Within r2SCAN, Tb<sub>3</sub>ONSe<sub>2</sub> [C2/m] is found to have a root mean square displacement (RMSD) of N along the crystallographic a axis at 298 K of 0.075 angstrom, a u<sub>rms</sub>(N) along b at 298 K of 0.076 angstrom, a square root of the c-axis mean-square displacement (MSD) of N at 298 K of 0.084 angstrom, a root mean square displacement (RMSD) of Se along the crystallographic a axis at 298 K of 0.107 angstrom, a u<sub>rms</sub>(Se) along b at 298 K of 0.077 angstrom and a square root of the c-axis mean-square displacement (MSD) of Se at 298 K of 0.088 angstrom.